Simulation summary

LaPt₄In [No. 216]
functional: r2SCAN
remark: has imaginary modes
softest phonon mode frequency (negative if unstable): -11 cm⁻¹
maximum phonon wavenumber: 218 cm⁻¹

SrMgIr₂Si [No. 129]
functional: PBEsol+SOC
TCR at 300 K: 0.37 % per K
volume resistivity at 77 K: 2.9 μΩ cm
electrical resistivity ρ at 300 K of a 8 nm wire oriented along the most favourable of the three axes: 24 μΩ cm
current-weighted carrier mean free path ℓ (300 K): 16 nm
Drude relaxation time at 300 K: 28 fs
carrier thermal conductivity at 300 K according to the Wiedemann–Franz law: 40 W/(m K)

WMoTe₂S₂ [No. 187], at T = 300 K
functional: r²SCAN+rVV10
median group velocity of heat-carrying phonons along the direction of lowest thermal conductivity: 1.4 km/s
median lifetime of heat-carrying phonons along the direction of lowest thermal conductivity: 110 ps

ZnCr₂Se₂S₂ [No. 216], at T = 600 K
functional: r2SCAN
cubic-to-harmonic force ratio in percent at classical thermal displacements: 24
% of heat-carrying phonon scattering from 4ph processes: 9
100 × κ_C/(κ_P + κ_C): 4